With LDA+U, we obtain for Zn2Al2Se3Te2 (#164) (remark: without LO-TO splitting) a highest Γ-point phonon frequency of 456 1/cm.

With HISS, we obtain for Pt2AsTe (#187) a cell volume per atom of 19.5 Å3/atom.

With HSE06, we obtain for BaPbCu4O6 (#12) a heat of formation of -0.86 eV per atom.

With optB86b-vdW, we obtain for AgFeSb (P4/nmm) a density of states N(E) averaged over approximately EF ± 0.2 eV of 0.553 states/eV per atom, a spin polarization near EF of -30.61 % and a largest single-site spin moment (m_max) of 2.495 μB.

Calculations on Sr2AgAuCo2Si4 (#21) with PBEsol yield a longitudinal sound velocity vl (polycrystalline) of 5.076 km s⁻¹, a polycrystalline shear wave velocity of 2.873 km s⁻¹ and a Debye temperature ΘD from the average sound velocity of 365.9 K.

With PBEsol, we obtain for Rh6CuNiAl4 (#139) (-2.25% (100) biaxial strain) a density of states N(E) averaged over approximately EF ± 0.4 eV of 0.687 states/eV per atom, a spin polarization near EF of -24.36 %, a largest single-site spin moment (m_max) of 0.864 μB, a strain-induced change in total energy of 18.26 meV/atom and an average in-plane stress (tensile positive) of -10.56 GPa.

Calculations on ordered SrMgSi0.75Ge0.25 (#6) with r2SCAN yield a highest zone-center phonon frequency of the computed cell of 277.3 1/cm and an E_mix (ref. SrMgSi and SrMgGe, both Pnma) of 0.025 meV/atom.

With MACE-MPA-0 (machine-learned potential), we obtain for BaSrTiSeS3 (#4) a cell volume per atom of 29.2 Å3/atom.